DFT results

Crystal	Symmetry	System	Functional	Result
NaY₂TiO₅Cl	P4/nmm, #129	-	r²SCAN+rVV10	V/N 13.9 Å3/atom
MnCo2As	Fm-3m	elements: metals	r²SCAN	lowest antisite pair formation energy 1.01 eV
SiB₄CP₄	Cm, #8	-	r²SCAN+rVV10	incompressibility 180 GPa
Cd₂TeS	R3m, #160	-	the study of doping limits (r²SCAN+rVV10, against HSE06's band edges)	p-type pinning energy relative to the VBM -0.46 eV; n-type doping limit below the conduction band minimum -0.74 eV